We ran HSE06 on Y on Hf's site next to a vacancy of O in monoclinic HfO2 (P21/c) (charge 0, spin 1/2, on the O site with 3 Hf at a mean 2.08 Å, about C1 symmetry, nucleus: Hf with 6 O at 2.03 to 2.22 Å, with the most spin) (remark: hardly checked against measurements for such a metal; the orbital term is left out, and may be large; the isotropic part lacks core polarization) and found that its principal component of A(¹⁷⁷Hf) with the smallest absolute value is 156 MHz, its ¹⁷⁷Hf A-tensor eigenvalue of intermediate magnitude is 161 MHz and its principal component of A(¹⁷⁷Hf) with the largest absolute value is 201 MHz.
We ran HSE06 on a carbon dopant on an oxygen site in Hf1 O4 Zr1 (Pc, monoclinic) (polar orthorhombic phase, Hf and Zr in alternate (001) planes, charge -1, spin 1/2, on the O site with 2 Hf and 2 Zr at a mean 2.19 Å, about C1 symmetry, nucleus: Hf with 6 O at 2.08 to 2.31 Å and 1 C at 2.23 Å, 2.23 Å from the atom with the most spin) (remark: this charge is never the stable one; the isotropic part lacks core polarization) and found that its principal component of A(¹⁷⁷Hf) with the smallest absolute value is 67.0 MHz, its ¹⁷⁷Hf A-tensor eigenvalue of intermediate magnitude is 68.1 MHz and its principal component of A(¹⁷⁷Hf) with the largest absolute value is 102 MHz.